Compound, Space group, Case, Theory, Remark, Result
Sr2CaRuO6, I4/m, -, DFT-PBEsol, doubtful, ⟨d_NN⟩ 2.070 angstrom
trigonal HgB2C8N8, P-3m1, "+3% biaxial strain in the (0001) plane, other dimensions held", HSE06+D3, -, ⟨d_NN⟩ 1.262 angstrom; d_min(N–first shell) 1.150 angstrom; distance from N to its farthest first-shell neighbor 1.153 angstrom
tetragonal Ag-Cu-In compound AgCuIn, I4mm, "-4.5% biaxial strain in the (100) plane, other dimensions held", DFT-r2SCAN, -, ⟨d_NN⟩ 2.662 angstrom; d_min(In–first shell) 2.688 angstrom; distance from In to its farthest first-shell neighbor 3.276 angstrom
monoclinic Cu-Ni compound Cu4Ni, C2/m, on the lattice of Cu4Al, DFT-r2SCAN, -, ⟨d_NN⟩ 2.549 angstrom; mean Ni-site bond distance (CN = 12) 2.561 angstrom